{"formula": "gas-phase reaction Y(SiH3)Cl2 → YCl2 + SiH3", "xc": "a collision-limit estimate on r2SCAN-D4//PBE0-D3(BJ)", "remark": "not checked against measurements", "log10 k∞ (s⁻¹), upper bound, 200 °C": -7.6, "log10 k∞ (s⁻¹), upper bound, 300 °C": -3.3, "log10 k∞ (s⁻¹), upper bound, 400 °C": -0.3}
{"formula": "gas-phase reaction Pt(nacnac)2 → Pt(nacnac) + nacnac", "case": "nacnac: N,N'-dimethyl-2,4-pentanediiminato", "xc": "a collision-limit estimate on r2SCAN-D4//PBE0-D3(BJ)", "remark": "not checked against measurements", "log10 k∞ (s⁻¹), upper bound, 200 °C": -20.2, "log10 k∞ (s⁻¹), upper bound, 300 °C": -12.5, "log10 k∞ (s⁻¹), upper bound, 400 °C": -7.2}
{"formula": "the gas-phase reaction SiI → Si + I", "xc": "a collision-limit estimate on CCSD(T)//PBE0-D3(BJ)", "remark": "not checked against measurements", "log10 k∞ (s⁻¹), upper bound, 200 °C": -17.2, "log10 k∞ (s⁻¹), upper bound, 300 °C": -11.6, "log10 k∞ (s⁻¹), upper bound, 400 °C": -7.7}
{"formula": "gas-phase reaction InH(NMe2)2 → InH(NMe2) + NMe2", "xc": "a collision-limit estimate on CCSD(T)//PBE0-D3(BJ)", "remark": "not checked against measurements", "log10 k∞ (s⁻¹), upper bound, 200 °C": -8.0, "log10 k∞ (s⁻¹), upper bound, 300 °C": -3.2, "log10 k∞ (s⁻¹), upper bound, 400 °C": 0.2}
{"formula": "the gas-phase reaction InMe2(nBu) → InMe2 + nBu", "xc": "a collision-limit estimate on CCSD(T)//PBE0-D3(BJ)", "remark": "not checked against measurements", "log10 k∞ (s⁻¹), upper bound, 200 °C": -8.4, "log10 k∞ (s⁻¹), upper bound, 300 °C": -3.5, "log10 k∞ (s⁻¹), upper bound, 400 °C": 0.0}
{"formula": "gas-phase reaction Ir(Me-amd)(CO)2 → Ir(Me-amd)(CO) + CO", "case": "Me-amd: N,N'-dimethylacetamidinato", "xc": "a collision-limit estimate on r2SCAN-D4//PBE0-D3(BJ)", "remark": "not checked against measurements", "log10 k∞ (s⁻¹), upper bound, 200 °C": -14.9, "log10 k∞ (s⁻¹), upper bound, 300 °C": -9.1, "log10 k∞ (s⁻¹), upper bound, 400 °C": -5.0}
{"formula": "gas-phase reaction PtCpMe3 → PtMe3 + Cp", "xc": "a collision-limit estimate on r2SCAN-D4//PBE0-D3(BJ)", "remark": "not checked against measurements", "log10 k∞ (s⁻¹), upper bound, 200 °C": -10.1, "log10 k∞ (s⁻¹), upper bound, 300 °C": -4.8, "log10 k∞ (s⁻¹), upper bound, 400 °C": -1.0}
{"formula": "gas-phase reaction [Lu(OH)3]2 → 2 Lu(OH)3", "xc": "a collision-limit estimate on ωB97M(2)//PBE0-D3(BJ)", "remark": "not checked against measurements", "log10 k∞ (s⁻¹), upper bound, 200 °C": -14.1, "log10 k∞ (s⁻¹), upper bound, 300 °C": -8.4, "log10 k∞ (s⁻¹), upper bound, 400 °C": -4.4}
{"formula": "gas-phase reaction Ru(CO)4(PH3) → Ru(CO)4 + PH3", "xc": "a collision-limit estimate on r2SCAN-D4//PBE0-D3(BJ)", "remark": "not checked against measurements", "log10 k∞ (s⁻¹), upper bound, 200 °C": 3.5, "log10 k∞ (s⁻¹), upper bound, 300 °C": 6.0, "log10 k∞ (s⁻¹), upper bound, 400 °C": 7.7}
{"formula": "gas-phase reaction MnCp(CO)2(N2) → MnCp(CO)2 + N2", "xc": "a collision-limit estimate on r2SCAN-D4//PBE0-D3(BJ)", "remark": "not checked against measurements; a ground state's spin is unsure", "log10 k∞ (s⁻¹), upper bound, 200 °C": 4.8, "log10 k∞ (s⁻¹), upper bound, 300 °C": 7.2, "log10 k∞ (s⁻¹), upper bound, 400 °C": 8.9}
{"formula": "gas-phase reaction In(dmamp) → In + dmamp", "case": "dmamp: 1-dimethylamino-2-methyl-2-propoxo", "xc": "a collision-limit estimate on ωB97M(2)//PBE0-D3(BJ)", "remark": "not checked against measurements; spin-orbit coupling is treated only roughly", "log10 k∞ (s⁻¹), upper bound, 200 °C": -24.7, "log10 k∞ (s⁻¹), upper bound, 300 °C": -17.4, "log10 k∞ (s⁻¹), upper bound, 400 °C": -12.3}
{"formula": "gas-phase reaction HfCl4(NH2Me) → HfCl4 + MeNH2", "xc": "a collision-limit estimate on ωB97M(2)//PBE0-D3(BJ)", "remark": "not checked against measurements", "log10 k∞ (s⁻¹), upper bound, 200 °C": 5.5, "log10 k∞ (s⁻¹), upper bound, 300 °C": 7.6, "log10 k∞ (s⁻¹), upper bound, 400 °C": 9.1}
{"formula": "gas-phase reaction Zn(nacnac)2 → Zn(nacnac) + nacnac", "case": "nacnac: N,N'-dimethyl-2,4-pentanediiminato", "xc": "a collision-limit estimate on ωB97M-V//PBE0-D3(BJ)", "remark": "not checked against measurements", "log10 k∞ (s⁻¹), upper bound, 200 °C": -23.1, "log10 k∞ (s⁻¹), upper bound, 300 °C": -15.3, "log10 k∞ (s⁻¹), upper bound, 400 °C": -9.8}
{"formula": "gas-phase reaction Rh(MeCp)(C4H6) → Rh(MeCp) + butadiene", "case": "C4H6: butadiene", "xc": "a collision-limit estimate on PBE0-D3(BJ)", "remark": "not checked against measurements", "log10 k∞ (s⁻¹), upper bound, 200 °C": -15.4, "log10 k∞ (s⁻¹), upper bound, 300 °C": -9.1, "log10 k∞ (s⁻¹), upper bound, 400 °C": -4.6}
{"formula": "gas-phase reaction Mo(OtBu)6 → Mo(OtBu)5 + OtBu", "xc": "a collision-limit estimate on r2SCAN-D4//PBE0-D3(BJ)", "remark": "not checked against measurements", "log10 k∞ (s⁻¹), upper bound, 200 °C": -3.0, "log10 k∞ (s⁻¹), upper bound, 300 °C": 1.2, "log10 k∞ (s⁻¹), upper bound, 400 °C": 4.2}
{"formula": "gas-phase reaction CuCp(PMe3) → CuCp + PMe3", "xc": "a collision-limit estimate on PBE0-D3(BJ)", "remark": "not checked against measurements", "log10 k∞ (s⁻¹), upper bound, 200 °C": -5.8, "log10 k∞ (s⁻¹), upper bound, 300 °C": -1.5, "log10 k∞ (s⁻¹), upper bound, 400 °C": 1.5}